HSE06//r2SCAN+rVV10 gives the reaction 1/2 Cl2(g) → Cl(surface) on InP(110) surface carrying 10.9 adsorbed chlorine atoms per nm², with no adsorbates beforehand (1.47 nm² supercell) (remark: r2SCAN+rVV10 missed its lab check on metals; a rebuilt layer, which a real surface needn't reach) a mean reaction energy (from zero up to this coverage) of -1.50 eV and a mean reaction energy (from 8.2 per nm² up to this coverage) of -1.31 eV.
optB86b-vdW on r2SCAN geometries predicts that a vanadium substitutional on niobium in niobium subnitride (Nb2N) [P-31m, #162] (Δμi ≤ 0 and vacancy E_f ≥ 0 as the only bounds on the rich limits, no limits from other compounds) (remark: not checked against measurements) has a solution energy (Nb-rich, V from bulk V) of 0.31 eV and a solution energy (N-rich, V from bulk V) of -1.27 eV.
r2SCAN ΔSCF on r2SCAN+rVV10 geometries gives a C atom (bonded to 2 H, and to 2 Ir of the surface) of intact adsorbed CH2 on adsorbate-free Ir (111) facet (coverage = 0.98/nm2) (remark: at best metastable, as a reacted form is lower) a core-level C 1s binding energy (from the Fermi level, calibrated to one measured line) of 282.98 eV.
r2SCAN meta-GGA predicts that Cd_i diffusion in trimolybdenum silicide (Mo3Si) [Pm-3n, #223] (remark: not checked against measurements; a lower path may be missing) has a migration barrier (in all three dimensions) of 2.01 eV and a solution energy at the highest saddle (against bulk Cd) of 10.39 eV.
r2SCAN meta-GGA gives a Ga atom (with a share of the trapped electrons; neighbours O at 1.87, 1.90 and 1.91 Å; nearest metal Ga at 2.65 Å; 1.56 Å from the defect) at an O vacancy (charge 0; the missing O was bonded to 3 Ga; nearest metals Ga at 1.5 Å, Ga at 1.6 Å, Ga at 2.2 Å, Ga at 3.1 Å and Zn at 3.5 Å) in amorphous gallium-zinc oxide (5:1 Ga:Zn) (remark: not checked against measurements; a learned potential made the glass; with the core hole its sign may differ) an initial-state Ga 1s binding-energy shift (relative to its element's mean in the defect-free film) of -0.54 eV and an initial-state Ga 1s binding-energy shift (relative to the same atom without the defect) of -0.10 eV.
LAK on r2SCAN geometries gives an In atom (bonded to 6 O; 3.73 Å from the defect) at an O vacancy holding one H (charge +1; as H on metal; the missing O was bonded to 1 In, 1 Ga and 1 Zn; nearest metals Ga at 1.8 Å, Zn at 1.9 Å, In at 2.3 Å, Ga at 3.2 Å and Ga at 3.5 Å) in amorphous InGaZnO_x (In/Ga/Zn molar ratio 3/2/1) (remark: such values missed their lab check, which had only other elements; a learned potential made the glass) a quadrupole coupling C_Q of ¹¹⁵In of 269 MHz.
PBE0-D3(BJ)/SMD//B3LYP-D4 with 12 explicit outer waters gives the aqueous-phase ligand exchange [Cd(C2O4)(H2O)4] + C2O4²⁻ → [Cd(C2O4)2(H2O)2]²⁻ + 2 H2O (ligand, in any protonation state: oxalate) (remark: the same calculation in ωB97M-V/SMD missed its lab check; the method's mean absolute error on like measurements is 3.3 log units) a log10 of the binding constant at 25 °C of 1.4.
RPBE predicts that SiC [F-43m] (in compression along [110], other stresses relaxed) has a true compressive stress (at 0.8% compressive strain) of 3.61 GPa, a true compressive stress (at 2% compressive strain) of 9.36 GPa, a true compressive stress (at 4% compressive strain) of 19.7 GPa, a true compressive stress (at 6% compressive strain) of 31.2 GPa, a true compressive stress (at 8% compressive strain) of 43.9 GPa and a true compressive stress (at 10% compressive strain) of 57.9 GPa.